Simulation summary

Compound  Space group  Case  Method  E_vac − E_CBM [eV]
In3P2As  Pmn2_1  (100) facet, 10.5 Å slab  rVV10  4.36